Simulation summary

formula; space group; method; remark; mixing enthalpy with respect to I4/mmm BaMg2Sb2 and I4/mmm BaCd2Sb2 [meV/atom]
Ba1 Cd1 Mg1 Sb2; F222, No. 22; SCAN; doubtful: it includes the strain energy of another functional's geometry; -16.14
ordered BaMg0.5Cd1.5Sb2; C222, No. 21; LDA; doubtful: it includes the strain energy of another functional's geometry; -7.518
Ba2Mg3CdSb4; C222; LDA; doubtful: it includes the strain energy of another functional's geometry; -7.148